Computed values

When a Hf atom (bonded to 5 O at 1.92 to 2.18 Å; 3.6 Å from the defect's centre; 1.2 Å into the monoclinic HfO2 from the interface) at an O vacancy (charge +2; 3.4 Å into the monoclinic HfO2 from the interface) in a stack of monoclinic HfO2(001) on amorphous SiO2 is calculated with HSE06 ΔSCF (remark: atoms' shifts narrowly missed their lab check; one small model of the interface; atoms move off their sites; the defect has rebonded away from its first site; the frozen core made Hf's shifts 21% too large in test molecules), the core-level Hf 4f binding-energy shift (relative to the same atom without the defect) is 1.25 eV.